DFT results

CoRhO4 (space group P2/m) by vdW-DF2 (remark: doubtful) -> V/N 11.7 Å^3/atom
BiAg5Ba2S6 (space group C2/m) by DFT-PBEsol -> conduction-band effective mass 0.58 m0